Computed values

YNiZnSi2 [I-4m2]
functional: DFT (r2SCAN)
yttrium 4d occupation number per atom: 2.4
E_F-referenced center of mass of the occupied Y 4d partial DOS: -3.01 eV
nickel 3d occupation number per atom: 8.9
E_F-referenced center of mass of the occupied Ni 3d partial DOS: -2.15 eV
zinc 3d occupation number per atom: 9.9
E_F-referenced center of mass of the occupied Zn 3d partial DOS: -8.19 eV

Cr2SeSBr2 [Pmm2]
functional: r²SCAN+rVV10
chromium 3d occupation number per atom: 4.7
DOS-weighted average of E − E_VBM over occupied Cr 3d states: -2.17 eV
selenium 4p occupation number per atom: 4.5
DOS-weighted average of E − E_VBM over occupied Se 4p states: -2.87 eV
sulfur 3p occupation number per atom: 4.7
DOS-weighted average of E − E_VBM over occupied S 3p states: -3.00 eV

V4GaAlN2 [P-6m2]
functional: DFT (r2SCAN)
vanadium 3d occupation number per atom: 3.8
E_F-referenced center of mass of the occupied V 3d partial DOS: -2.58 eV
gallium 4s occupation number per atom: 1.1
E_F-referenced center of mass of the occupied Ga 4s partial DOS: -6.90 eV
gallium 4p occupation number per atom: 2.3
E_F-referenced center of mass of the occupied Ga 4p partial DOS: -3.81 eV

Nb5VMo4 [P4/mmm]
functional: DFT (r2SCAN)
niobium 4d occupation number per atom: 4.2
E_F-referenced center of mass of the occupied Nb 4d partial DOS: -2.07 eV
vanadium 3d occupation number per atom: 3.8
E_F-referenced center of mass of the occupied V 3d partial DOS: -1.45 eV
molybdenum 4d occupation number per atom: 5.3
E_F-referenced center of mass of the occupied Mo 4d partial DOS: -2.02 eV

BiIn2CrS6 [P2_1/m]
functional: r²SCAN+rVV10
bismuth 6s occupation number per atom: 1.9
E_F-referenced center of mass of the occupied Bi 6s partial DOS: -10.85 eV
bismuth 6p occupation number per atom: 2.2
indium 5s occupation number per atom: 0.9
E_F-referenced center of mass of the occupied In 5s partial DOS: -6.97 eV
indium 5p occupation number per atom: 1.6

Y2AuSi [Amm2]
functional: DFT (r2SCAN)
yttrium 4d occupation number per atom: 2.0
E_F-referenced center of mass of the occupied Y 4d partial DOS: -2.37 eV
gold 5d occupation number per atom: 9.5
E_F-referenced center of mass of the occupied Au 5d partial DOS: -5.32 eV
silicon 3p occupation number per atom: 3.4
E_F-referenced center of mass of the occupied Si 3p partial DOS: -2.25 eV

Sr3Ga4Al7 [C2/m]
functional: DFT (r2SCAN)
gallium 4s occupation number per atom: 1.2
E_F-referenced center of mass of the occupied Ga 4s partial DOS: -6.59 eV
gallium 4p occupation number per atom: 2.5
E_F-referenced center of mass of the occupied Ga 4p partial DOS: -2.93 eV
aluminum 3p occupation number per atom: 2.2
E_F-referenced center of mass of the occupied Al 3p partial DOS: -3.30 eV

lanthanum chloride molybdate [C2/m]
functional: DFT (r2SCAN)
oxygen 2p occupation number per atom: 4.7
DOS-weighted average of E − E_VBM over occupied O 2p states: -2.57 eV
chlorine 3p occupation number per atom: 5.4
DOS-weighted average of E − E_VBM over occupied Cl 3p states: -0.76 eV

LiBaEuO3 [Cmcm]
functional: DFT (r2SCAN)
barium 5p occupation number per atom: 5.9
DOS-weighted average of E − E_VBM over occupied Ba 5p states: -11.92 eV
europium 5d occupation number per atom: 1.3
DOS-weighted average of E − E_VBM over occupied Eu 5d states: -2.77 eV
europium 4f occupation number per atom: 6.2
DOS-weighted average of E − E_VBM over occupied Eu 4f states: -1.07 eV

Mg2Ir2Si [C2/c]
functional: DFT (r2SCAN)
iridium 5d occupation number per atom: 8.4
E_F-referenced center of mass of the occupied Ir 5d partial DOS: -2.98 eV
silicon 3p occupation number per atom: 3.0
E_F-referenced center of mass of the occupied Si 3p partial DOS: -4.47 eV

Rb3K2InI6 [C2/m]
functional: r²SCAN+rVV10
indium 5p occupation number per atom: 1.0
iodine 5p occupation number per atom: 5.7
DOS-weighted average of E − E_VBM over occupied I 5p states: -1.52 eV

Mg3SnN [Pm-3m]
functional: DFT (r2SCAN)
tin 5s occupation number per atom: 1.8
E_F-referenced center of mass of the occupied Sn 5s partial DOS: -7.49 eV
tin 5p occupation number per atom: 4.1
E_F-referenced center of mass of the occupied Sn 5p partial DOS: -2.22 eV
nitrogen 2p occupation number per atom: 5.0
E_F-referenced center of mass of the occupied N 2p partial DOS: -3.17 eV

stibiocolumbite (NbSbO4)
functional: DFT (r2SCAN)
oxygen 2p occupation number per atom: 4.9
DOS-weighted average of E − E_VBM over occupied O 2p states: -2.96 eV

C13H9BrO [P-1]
functional: r²SCAN+rVV10
carbon 2p occupation number per atom: 2.8
DOS-weighted average of E − E_VBM over occupied C 2p states: -4.33 eV
hydrogen 1s occupation number per atom: 0.7
DOS-weighted average of E − E_VBM over occupied H 1s states: -5.35 eV
oxygen 2p occupation number per atom: 4.6
DOS-weighted average of E − E_VBM over occupied O 2p states: -2.76 eV

CmPoBr [P4/nmm]
functional: r²SCAN+rVV10
Cm 6d orbital occupancy per atom: 1.9
Cm 5f orbital occupancy per atom: 7.1
occupied Cm 5f band center relative to the VBM: -4.07 eV
polonium 6p occupation number per atom: 4.4
DOS-weighted average of E − E_VBM over occupied Po 6p states: -2.04 eV
bromine 4p occupation number per atom: 5.3

HoAuAl [Pnma]
functional: DFT (r2SCAN)
holmium 5d occupation number per atom: 2.1
E_F-referenced center of mass of the occupied Ho 5d partial DOS: -2.57 eV
gold 5d occupation number per atom: 9.5
E_F-referenced center of mass of the occupied Au 5d partial DOS: -5.51 eV
aluminum 3p occupation number per atom: 2.5
E_F-referenced center of mass of the occupied Al 3p partial DOS: -2.78 eV

LaCeMo2O8 [I-4]
functional: r²SCAN+U
lanthanum 5d occupation number per atom: 1.1
DOS-weighted average of E − E_VBM over occupied La 5d states: -5.47 eV
lanthanum 4f occupation number per atom: 0.2
DOS-weighted average of E − E_VBM over occupied La 4f states: -4.47 eV
cerium 5d occupation number per atom: 1.1
DOS-weighted average of E − E_VBM over occupied Ce 5d states: -5.49 eV

Cr3GeN [P-4m2]
functional: DFT (r2SCAN)
nitrogen 2p occupation number per atom: 4.3
E_F-referenced center of mass of the occupied N 2p partial DOS: -5.86 eV

PdTe2Se4I2 [P-1]
functional: r²SCAN+rVV10
selenium 4p occupation number per atom: 4.1
DOS-weighted average of E − E_VBM over occupied Se 4p states: -2.91 eV
iodine 5p occupation number per atom: 5.3
DOS-weighted average of E − E_VBM over occupied I 5p states: -2.00 eV

VCr5Ge2 [P-4m2]
functional: DFT (r2SCAN)
vanadium 3d occupation number per atom: 4.0
E_F-referenced center of mass of the occupied V 3d partial DOS: -2.25 eV
chromium 3d occupation number per atom: 5.3
E_F-referenced center of mass of the occupied Cr 3d partial DOS: -2.25 eV
germanium 4s occupation number per atom: 1.2
E_F-referenced center of mass of the occupied Ge 4s partial DOS: -10.36 eV

Hf2NiPd3 [P4mm]
functional: DFT (r2SCAN)
hafnium 5d occupation number per atom: 2.9
E_F-referenced center of mass of the occupied Hf 5d partial DOS: -2.59 eV
nickel 3d occupation number per atom: 8.9
E_F-referenced center of mass of the occupied Ni 3d partial DOS: -1.34 eV
palladium 4d occupation number per atom: 9.2
E_F-referenced center of mass of the occupied Pd 4d partial DOS: -3.30 eV

Ti11Co4Pd9 [Cmmm]
functional: DFT (r2SCAN)
titanium 3d occupation number per atom: 2.8
E_F-referenced center of mass of the occupied Ti 3d partial DOS: -2.10 eV
cobalt 3d occupation number per atom: 7.9
E_F-referenced center of mass of the occupied Co 3d partial DOS: -2.17 eV
palladium 4d occupation number per atom: 9.2
E_F-referenced center of mass of the occupied Pd 4d partial DOS: -3.77 eV

Ni2Sb3Te [Pm]
functional: DFT (r2SCAN)
nickel 3d occupation number per atom: 8.9
E_F-referenced center of mass of the occupied Ni 3d partial DOS: -2.52 eV
antimony 5s occupation number per atom: 1.8
E_F-referenced center of mass of the occupied Sb 5s partial DOS: -9.52 eV
antimony 5p occupation number per atom: 3.3
E_F-referenced center of mass of the occupied Sb 5p partial DOS: -3.47 eV

MoRu [Cmmm]
functional: DFT (r2SCAN)
molybdenum 4d occupation number per atom: 5.1
E_F-referenced center of mass of the occupied Mo 4d partial DOS: -2.87 eV
ruthenium 4d occupation number per atom: 7.2
E_F-referenced center of mass of the occupied Ru 4d partial DOS: -2.83 eV